Calculated properties

FeCo [P4mm, #99], point defect Co_Fe⁰ (site 2 of 4), Co-rich environment, 32 atoms per supercell by DFT (PBEsol) => defect formation energy 0.3 eV
Ni₄Ru [I4/m, #87], point defect Vac_Ni⁰, Ru-rich environment, 30 atoms per supercell by r2SCAN+rVV10 => defect formation energy 1.9 eV
LaAu2Ge2 [P4/nmm], neutral La vacancy, 40-atom cell, from the pure elements by DFT (PBEsol) => defect formation energy 4.3 eV
Zn₄Au₃Rh₂ [P3̄m1, #164], point defect Vac_Au⁰ (next to 3 Au, 4 Rh and 7 Zn), pure-element reservoirs, 36-atom supercell by PET-MAD-S 1.6 (machine-learned potential) => defect formation energy 0.7 eV
LaScNi10 [Pmmm], neutral C interstitial, 24-atom cell, from the pure elements by r2SCAN meta-GGA => defect formation energy 1.3 eV
CdZn2S2Te [P3m1], neutral Zn vacancy (next to 3 S and 1 Te), 24-atom cell, from the pure elements by r2SCAN+D3(BJ) (remark: doubtful) => defect formation energy 3.0 eV
ordered PbS₀.₄Se₀.₄Te₀.₂ [Cm, #8], point defect Liᵢ⁰, pure-element reservoirs, 30-atom supercell by AM05 (remark: doubtful: it includes the strain energy of another functional's geometry) => defect formation energy -0.5 eV
Al₃RuHf₂ [R3̄m, #166], point defect Al_Ru⁰, pure-element reservoirs, 24-atom supercell by DFT (PBEsol) => defect formation energy 0.6 eV
ordered Cd₀.₈₇₅Zn₀.₁₂₅S₀.₆₂₅Se₀.₃₇₅ [P3m1, #156], point defect Cdᵢ⁰, pure-element reservoirs, 48-atom supercell by r2SCAN meta-GGA => defect formation energy 2.1 eV
Sn₃S₄Se₂, point defect Se_Sn⁰ (next to 5 S and 1 Se) in a sheet, pure-element reservoirs, 27-atom supercell by PBEsol+D3(BJ) (remark: doubtful: it includes the strain energy of another functional's geometry) => defect formation energy 2.1 eV
MgBeZnTe3 [P3m1], neutral Be-on-Zn antisite, 24-atom cell, from the pure elements by HSE06 hybrid DFT => defect formation energy 0.4 eV
AlAg [P2₁/m, #11], point defect Neᵢ⁰, Ag-rich environment, 32 atoms per supercell by MACE-MPA-0 (machine-learned potential) => defect formation energy 0.2 eV
LaMg₆Ca [P6̄m2, #187], point defect Vac_Ca⁰, pure-element reservoirs, 48-atom supercell by DFT (PBEsol) => defect formation energy 1.5 eV
WCr2 [Fd-3m], neutral Cr vacancy, 24-atom cell, Cr-rich by HSE06 hybrid DFT (remark: doubtful: it includes the strain energy of another functional's geometry) => defect formation energy 0.8 eV
ordered TiPtCuIn₀.₅Al₀.₅ [P4̄m2, #115], point defect Ti_Al⁰, pure-element reservoirs, 32-atom supercell by r2SCAN meta-GGA => defect formation energy 1.0 eV
Cu₂Au₇ [P6̄2m, #189], point defect Vac_Au⁰ (11-fold site), Au-rich environment, 27 atoms per supercell by DFT (PBEsol) => defect formation energy 0.5 eV
Bi₂LaLi₂Na [C2/m, #12], point defect Vac_Li⁰, pure-element reservoirs, 24-atom supercell by r2SCAN+rVV10 (remark: doubtful: it includes the strain energy of another functional's geometry) => defect formation energy 1.4 eV
YLaLi₂Te₄ [P2/m, #10], point defect Li_Y⁰, pure-element reservoirs, 32-atom supercell by PET-OMat-S (machine-learned potential) => defect formation energy 3.5 eV
Ga₂V₅C₃ [R3̄m, #166], point defect Va_V⁰ (site 3 of 3), pure-element reservoirs, 40-atom supercell by DFT (PBEsol) => defect formation energy 3.2 eV
Sn₃Au₃CuIn₂ [P3m1, #156], point defect Au_In⁰ (4-fold site), pure-element reservoirs, 36-atom supercell by vdW-DF-cx (remark: doubtful: it includes the strain energy of another functional's geometry) => defect formation energy 0.6 eV
Y2Pd5Ag [I4/mmm], neutral Y-on-Ag antisite, 32-atom cell, from the pure elements by r2SCAN+SOC (remark: doubtful: it includes the strain energy of another functional's geometry) => defect formation energy 1.2 eV
WMo3S4Se2Te2 [P3m1], neutral Mo vacancy (next to 6 Te), 36-atom cell, from the pure elements by vdW-DF2 (remark: doubtful: it includes the strain energy of another functional's geometry) => defect formation energy 0.9 eV
AlNb₁₄Ti [P4/mmm, #123], point defect Vac_Nb⁰ (site 3 of 5), pure-element reservoirs, 32-atom supercell by r2SCAN+SOC => defect formation energy 3.0 eV
Nb5WC3 [P3m1], neutral Nb-on-W antisite, 36-atom cell, from the pure elements by SOGGA11 (remark: doubtful: it includes the strain energy of another functional's geometry) => defect formation energy -0.7 eV